Zr₃CN (0001) in R3̄, 10.5 Å film by GGA-PBEsol → D(E) averaged from about 0.2 eV below to about 0.2 eV above E_F 0.732 states/eV per atom
Al7P3SbAs3 in P1 by GGA-PBE → volumetric mass density 3.221 g/cm3, mean nearest-neighbour (NN) spacing 2.430 Å, lattice parameter a 5.704 Å, cell length b 6.975 Å, c-axis lattice parameter 9.014 Å, average distance between As and its 4 nearest neighbours 2.485 Å
ordered PtSe₀.₅S₀.₅Te, atomically thin sheet by GGA-PBE → directionally averaged hole effective mass (harmonic mean) 1.244 m₀
MoGeSi in I4mm by RPBE → D(E) averaged from about 0.4 eV below to about 0.4 eV above E_F 0.188 states/eV per atom
ordered In₀.₅Ga₀.₅S₀.₂₅Se₀.₇₅ in P3m1, Cd on the Ga site (next to 1 Ga and 3 Se), 1 in 8 by PBE+D3(BJ) → lattice parameter a 3.887 Å, c-axis lattice parameter 16.11 Å, mean dopant-site bond length (CN = 4) 2.606 Å, relative change in mean atomic volume 0.321 %
EuGe2-type calcium disilicide (112̄0), 3.9 Å film by PET-OMAD-S (machine-learned potential) (remark: doubtful) → surface energy γ 0.9 J m-2
TiGeSi (001) in C2/c, 6.5 Å film by GGA-PBEsol → D(E) averaged from about 0.2 eV below to about 0.2 eV above E_F 0.977 states/eV per atom
Cd₂ZnS₃ (100) in C2, 12.0 Å film by revPBE (remark: doubtful: it includes the strain energy of another functional's geometry) → surface energy γ 0.4 J m-2
TaNb₂CN₂ (001) in Immm, 14.2 Å film by GGA-PBE → mean nearest-neighbour (NN) spacing 2.156 Å, slab thickness between the outermost nuclei 12.49 Å, separation of the closest pair of atoms 2.078 Å
SrCu₂Sb₂ in P4/nmm, neutral Cu vacancy defect (4-fold site), 30-atom cell, from the pure elements by PET-OMAD-S (machine-learned potential) → energy of formation 0.3 eV
Hf₂ZrC₃ (101̄0) in P3̄m1, 5.7 Å film by r2SCAN+SOC (remark: doubtful: it includes the strain energy of another functional's geometry) → surface energy γ 4.1 J m-2
Ca2CrWO8 in I-4m2 by GGA-PBE → average electron effective mass 2.33 m₀
W₃S₅Te in Cm by PBE+D3(BJ) → lattice parameter a 12.75 Å, cell length b 3.216 Å, c-axis lattice parameter 9.783 Å, volumetric mass density 8.254 g/cm3, mean nearest-neighbour (NN) spacing 2.438 Å, β angle of the conventional unit cell 122.7 deg
ordered W₀.₅Mo₀.₅S₁.₂₅Se₀.₇₅, I on the Se site (site 2 of 3) in a sheet, 11.1% I by LAK (remark: doubtful) → electron affinity (EA) 3.7 eV
ordered Al₀.₅In₀.₅ScO₃ in R3 by GGA-PBEsol → formation energy per atom -3.0 eV/atom
Ag₂InSn, (010) surface slab, about 10 Å thick (on the ordered crystal's own axes), with Au for the outermost In by DFT-LDA (remark: doubtful) → D(E) averaged from about 0.2 eV below to about 0.2 eV above E_F 0.278 states/eV per atom